When GePN3 in Cc is calculated with HSE06, the computed band-gap energy is 5.30 eV.
We ran r2SCAN+rVV10 on Hf2SnSb3 in P-4m2 and found that its computed band-gap energy is 0.00 eV.
When Th6PtC4 in C2/m is calculated with HSE06, the computed band-gap energy is 0.00 eV.
When K2TeS2 in Cmc21 is calculated with DD-RSH-CAM with spin-orbit coupling, the computed band-gap energy is 2.19 eV.
When BiSb3O9 in P21/m is calculated with HSE06, the computed band-gap energy is 3.75 eV.
When Sc2MgGa2 in P4/mbm is calculated with r2SCAN, the computed band-gap energy is 0.00 eV.
We ran r2SCAN on Lu2ZrO5 in C2/c and found that its computed band-gap energy is 4.64 eV.
We ran r2SCAN on TmIr3B2 in P6/mmm (remark: 4f levels left out) and found that its computed band-gap energy is 0.00 eV.